Simulation summary

YIn(AsO4)2 (I-4m2, No. 119); r²SCAN; energy separation ΔE to the next valence band 0.06 eV
SrPb5Te6 (C2/m, No. 12); r2SCAN+rVV10; E_f -0.74 eV per atom
LaIr2Si2 (P4/nmm); r²SCAN; Ir–Si nearest-neighbor distance 2.45 Å; La–Ir nearest-neighbor distance 3.19 Å
La5Y3As8 (R-3m, No. 166); r2SCAN+rVV10; lightness in the CIE L*a*b* color space 64; a* value 3; CIE 1976 b* coordinate -1; CIELAB chroma 3
K2YbP4O12 (I-4, No. 82); r²SCAN; zz component of the K electric-field-gradient tensor in its principal axis system -2.52 ×10²¹ V/m²; EFG asymmetry parameter η at the K site 0.06; K quadrupolar coupling constant C_Q (absolute value) 3.68 MHz; highest K NQR frequency 1.84 MHz; zz component of the P electric-field-gradient tensor in its principal axis system -8.14 ×10²¹ V/m²; EFG asymmetry parameter η at the P site 0.59
Hf3Nb2Ga3 (P6_3/mcm, No. 193); r²SCAN; mean Bader basin volume V_Bader of Hf 17.4 Å³; mean Bader basin volume V_Bader of Nb 16.5 Å³; mean Bader basin volume V_Bader of Ga 20.6 Å³
Sc2ZnSb (Amm2, No. 38); r²SCAN; mean imaginary part of the interband dielectric function from 800 to 2500 nm 21
CeYAl2O6 (Imm2, No. 44); r2SCAN+U; b-axis electron effective mass 10 m_e; electron mass parallel to the c-axis 13 m_e; electron effective mass along [100] 14 m_e
Ca2GaSn2 (P4/mbm, No. 127); r²SCAN; avg. Bader charge (Ca) 1.35 e; avg. Bader charge (Ga) -0.51 e; avg. Bader charge (Sn) -1.09 e
Hg3HfO2F6 (R-3m, No. 166); r2SCAN+rVV10; bulk modulus B_0 72 GPa
Zn2Ga6Al (R3); r²SCAN; lightness in the CIE L*a*b* color space 94; a* value 0.00; CIE 1976 b* coordinate 0.00; CIELAB chroma 1
HgCrIrO6 (C2, No. 5); r²SCAN; Cr-projected spin moment magnitude from a calculation with spin-orbit coupling 1.66 Bohr magnetons; Ir-projected spin moment magnitude from a calculation with spin-orbit coupling 0.72 Bohr magnetons
La2YAu2Zn2Si4 (Immm); r²SCAN; avg. Bader charge (La) 1.51 e; avg. Bader charge (Y) 1.67 e; avg. Bader charge (Au) -0.84 e; avg. Bader charge (Zn) -0.52 e; avg. Bader charge (Si) -0.49 e
MgAgGa (Pmma, No. 51); r²SCAN; 400–700 nm absorption cross section per volume of a sphere in water in the small-particle limit 8.5 μm²/μm³; 700–1350 nm absorption cross section per volume of a sphere in water in the small-particle limit 2.8 μm²/μm³
La2FeCuC (P4/mmm); r²SCAN; net magnetic moment μ 0.00 Bohr magnetons per atom
KTl3Cr2O8 (P-3m1, No. 164); r²SCAN; Cr–O nearest-neighbor distance 1.64 Å; Tl–O nearest-neighbor distance 2.44 Å; K–O nearest-neighbor distance 2.69 Å